Simulation summary

| formula | symmetry | method | density [g/cm^3] |
|---|---|---|---|
| MgH2F4 | P2_1/c, No. 14 | rev-vdW-DF2 | 2.49 |